Y on C's site in C (Fd-3m) (charge +2, spin 3/2, about C3v symmetry, nucleus: C with 4 C at 1.52 to 1.55 Å, 2.21 Å from the atom with the most spin, mean of 3 alike) was studied in r2SCAN on HSE06 geometries (remark: the ground state is unsure; in a test radical the isotropic part was over 25% off the all-electron value), where its isotropic ¹³C hyperfine coupling constant equals 9.51 MHz and its axial component b of the carbon-13 hyperfine tensor (A∥ = a + 2b) equals 1.62 MHz.

The reaction Si-O + H2S → Si-SH + H-O of one molecule with one Si-O bond in amorphous organosilicate dielectric (SiCOH) averaging 0.33 methyl groups per silicon atom (simulated as Si₃₀C₁₀O₅₅H₃₀) (at one 1.63 Å bond picked for a low product, with the attacked Si bonded to 3 O and 1 C, and the leaving O to 2 Si at an angle of 151° to the bond) was studied in r2SCAN+rVV10 (remark: barely checked against measurements; the glass is a bond-switching model; probably about 0.2 eV too low, to judge by coupled cluster on molecules), where its energy of the transition state with respect to the separated reactants (free molecule and glass) equals 1.63 eV and its Ea (from the molecule's lowest state next to the bond) equals 1.60 eV.

the reaction Al(C2H5)(Cp)* → Al(C2H5)* + (Cp)* on Al-terminated Ni2Al3(10-11) was studied in optB88-vdW//rev-vdW-DF2 (remark: this method puts whole depositions too far uphill; an adsorbate's ring lies on the surface, and has nearly left its metal), where its energy change of the surface reaction, each species adsorbed on its own equals -0.63 eV.

the gas-phase reaction In(NMe2)2(OH) → In(NMe2)(OH) + NMe2 was studied in a collision-limit estimate on CCSD(T)//PBE0-D3(BJ) (remark: not checked against measurements; the program warned about an electronic state), where its maximum possible log10 k∞ at 300 °C, k∞ in s⁻¹ equals -1.4 and its maximum possible log10 k∞ at 400 °C, k∞ in s⁻¹ equals 1.8.

Within r2SCAN on HSE06 geometries, Hf on Al's site next to a vacancy of O in theta-Al2O3 (C2/m) (charge 0, spin 1/2, on the Al site with 6 O at a mean 1.93 Å and the O site with 3 Al at a mean 1.79 Å, about Cs symmetry, nucleus: O with 3 Al at 1.74 to 1.87 Å, 3.34 Å from the atom with the most spin, mean of 2 alike) is found to have a ¹⁷O quadrupole coupling constant of 3.83 MHz and a N↑ − N↓ in the atom's Voronoi cell of 0.035 electrons.

An In atom (bonded to 5 O; 2.67 Å from the defect) at an O vacancy (charge +2; the missing O was bonded to 3 In; nearest metals In at 2.7 Å, In at 2.7 Å, Ga at 2.8 Å, In at 2.9 Å and In at 3.2 Å) in amorphous In-Ga mixed oxide with a molar In-to-Ga ratio of 1:1 was studied in LAK on r2SCAN geometries (remark: such values missed their lab check, which had only other elements; a learned potential made the glass), where its ¹¹⁵In nuclear quadrupole coupling constant (C_Q) equals -195 MHz.

An Al dopant on a Si site adjacent to Si on the N site in beta-Si₃N₄ (in its lowest form at each charge) was studied in r2SCAN (remark: the pair may not be bound; not checked against measurements), where its (0/2+) CTL above the VBM equals 1.21 eV, its ∂(ε(+2/0) − E_VBM)/∂P equals 30 meV/GPa and its linear pressure coefficient of E_CBM − ε(+2/0) equals -15 meV/GPa.

magnesium and tungsten co-doped AlN, rocksalt phase, at 25% and 8.33% of the cation sites, respectively (stress-free, one quasi-random Al32Mg12W4N48 cell) was studied in LDA (remark: not checked against measurements), where its a-axis lattice constant equals 4.109 Å.